First-principles data

Task: estimate the MACE-MPA-0 (machine-learned potential) result for PtAuIn$_{3}$ (No. 10).
Answer: formation energy -0.32 eV per atom

Task: estimate the HSE03 result for HfTiZr4Si4 (P4/m).
Answer: density of states within about 0.2 eV of the Fermi level 0.692 states/eV per atom

Task: estimate the BLYP result for Ni$_{7}$Ag$_{2}$ (No. 189) (fixed Ni$_{7}$Cu$_{2}$ cell).
Answer: net magnetic moment 0.38 μB per atom

Q: What does SevenNet-l3i5 (machine-learned potential) give for HfTiCSi (No. 160)?
A: The elastic constant C44 is 81.86 GPa, the Poisson's ratio (Hill average) is 0.308, the longitudinal speed of sound in a polycrystal is 5.894 km/s, the transverse speed of sound in a polycrystal is 3.101 km/s and the elastic Debye temperature is 424.9 K.